Simulation summary

Formula  Space group  Case  Functional  Mean NN distance [angstrom]  Distance between the top and bottom atomic planes of the slab [angstrom]  Closest atom–atom distance [angstrom]
Li2ScBiS4  C2/m  (010) surface, 9.5 Å film  PBE  2.485  8.096  2.325
Hf₅TiC₆  C2/m  (100) surface, 14.5 Å thick  PBEsol  2.223  12.88  2.149